| Crystal | Symmetry | System | Functional | ΔEf [eV atom⁻¹] | expt. |
|---|---|---|---|---|---|
| CuHgSbTeSe2 | Cmc21 | - | r2SCAN+rVV10 | -0.13 | - |
| cubic RbClO₄ | F4̄3m, No. 216 | - | r2SCAN | -0.69 | RbClO4 (Pnma): formation enthalpy = -104.5 kcal/mol (298 K) |
| TiTaV₄ | F4̄3m, No. 216 | - | PBE | -0.01 | - |
| NaEuO₂ | R3̄m, No. 166 | - | r2SCAN | -2.57 | - |
| RbAuBr₂ | I4̄2m, No. 121 | - | r2SCAN+rVV10 | -1.05 | - |
| CsIO₃ | R3m, No. 160 | - | r2SCAN | -1.02 | CsIO3 (phase not stated): formation enthalpy = -526.3 kJ/mol (298 K) |
| Li₄NiFe₃O₈ | C2, No. 5 | - | r2SCAN | -1.79 | - |
| SmMnB2 | Pnma | no spin | r2SCAN | -0.26 | - |
| TcBr₃ | Pmmn, No. 59 | - | r2SCAN+rVV10 | -0.50 | - |
| Mn₂PtAl₂ | Cmmm, No. 65 | - | r2SCAN+rVV10 | -0.58 | - |
| V₂Mo₃SiB₂ | C2, No. 5 | - | r2SCAN | -0.63 | - |
| Li₃Al₂CrO₆ | C2/m, No. 12 | - | r2SCAN | -2.78 | - |
| K2LiScF6 | P-3m1 | - | r2SCAN0 | -3.61 | - |
| MgGeO2 | C2/c | - | r2SCAN+U | -1.97 | - |
| Li₂BeGeO₄ | Pc, No. 7 | - | r2SCAN | -2.37 | - |
| Sr₈Fe₂As₂Se₇ | C2/m, No. 12 | - | r2SCAN+rVV10 | -1.88 | - |
| TlYTe₂ | R3̄m, No. 166 | - | r2SCAN+rVV10 | -1.24 | - |
| RbPbY4Te4 | R-3m | - | r2SCAN | -1.45 | - |
| Cs₂AgCuO₄ | Amm2, No. 38 | - | r2SCAN+rVV10 | -0.97 | - |
| Li2MgTi3O8 | R3m | - | r2SCAN | -3.06 | - |
| Pa2CdAs4 | I-42d | - | r2SCAN+rVV10 | -0.77 | - |
| inverse perovskite Sc₃InC | - | - | PBEsol | -0.73 | - |
| LiTlMgTe₂ | P4₂/mmc, No. 131 | - | r2SCAN | -0.86 | - |
| Mg2NiReO6 | R3 | - | r2SCAN+U+rVV10 | -2.15 | - |